First-principles data

r²SCAN predicts that the asymmetrical tilt grain boundary Σ3 (22-1)/(001), rotation axis [1-10], in fcc Cu (remark: this method missed its lab check) has a GB energy of 0.639 J/m^2 and an area-normalized excess volume of 0.17 angstrom.

GGA-PBEsol predicts that the Σ13 (320)[001] symmetric tilt grain boundary in fcc Ir (remark: the same calculation in r2SCAN missed its lab check) has a GB energy of 2.071 J/m^2.

GGA-PBEsol predicts that an asymmetric tilt grain boundary in fcc Rh with tilt axis [111], θ = 25.9° and GB planes (-9 16 -7)/(-1 1 0) (remark: not checked against measurements) has a GB energy of 1.82 J/m^2.

RPBE predicts that the Σ33 [1-10] symmetrical tilt boundary on the (225) plane in b.c.c. molybdenum (remark: the same calculation in r2SCAN missed its lab check) has a GB energy of 1.580 J/m^2.